Simulation summary

When ZrNbC (R3m, no. 160) is calculated with DFT-PBEsol, the compression modulus is 171 GPa.